DFT results

Formula & Space group & Theory & ΔH$_{f}$ [eV/atom] \\
\hline
ordered In$_{0.2}$Sc$_{0.8}$N & I4/m, No. 87 & PET-OMat-S (machine-learned potential) & -1.50 \\
La1 O6 Ti2 Y1 & Fm$\bar{3}$m, No. 225 & MACE-MPA-0 (machine-learned potential) & -3.23 \\